## Be3CdZn2Se6 in P3m1
PET-OMat-S (machine-learned potential) results
remark: without LO-TO splitting
top zone-centre optical mode: 533 cm^-1

## BaP in C2/m
HSE06 results
calculated band-gap energy: 0.34 eV

## K2TiRuC6 in Fm-3m
PBEsol results
remark: without LO-TO splitting
top zone-centre optical mode: 778 cm^-1

## Ag2InO4 in I41/a
optB88-vdW results
electronic density of states near the Fermi level (within about 0.4 eV): 0.475 states/eV per atom